| Compound | Symmetry | Case | Theory | Result |
|---|---|---|---|---|
| Y₂I₃ | C2/m | Ti(Y) center (9-fold site), 1 out of 12 | PET-OMat-S+D3(BJ) (machine-learned potential) | substitution energy 1.7 eV |
| Na₂HfI₆ | R3̄ | - | GW (G0W0@r²SCAN) | computed smallest direct gap 4.090 eV |
| Al₈N₄P₂SbAs | Pm | - | MACE-MPA-0 (machine-learned potential) | bulk modulus 100 GPa |
| Mn2CrGeN | I4/mcm | (100) surface, 5.2 Å film | DFT (r2SCAN) | net magnetic moment 1.6 μB/atom |